Simulation summary

| formula | symmetry | method | formation enthalpy [eV/atom] |
|---|---|---|---|
| Ga2Mg3Sr3 | Pnma | r²SCAN | -0.3 |
| MnBa2Te3 | Cmcm | r²SCAN+rVV10 | -1.6 |
| HgCaK2Sb2 | Ibam | r²SCAN+rVV10 | -0.7 |
| CuTlK2Cl5 | P4/mmm | r²SCAN+rVV10 | -1.5 |